Calculated properties

| Crystal | Space group | Theory | Atomic volume [Å^3/atom] |
|---|---|---|---|
| AgZnGaTe3 | Cm | DFT-r2SCAN | 30 |